Computed values

wurtzite AlN (P63mc, hexagonal), complex of calcium substituting for aluminum and calcium substituting for aluminum, charge -1, spin 1/2, about Cs symmetry, nucleus: Al with 4 N at 1.84 to 1.91 Å, 2.99 Å from the atom with the most spin by PBEsol on HSE06 geometries (remark: the isotropic part lacks core polarization) -> isotropic hyperfine parameter a for ²⁷Al 0.77 MHz, axial part b of the aluminum-27 hyperfine interaction (A∥ = A_iso + 2b) 0.41 MHz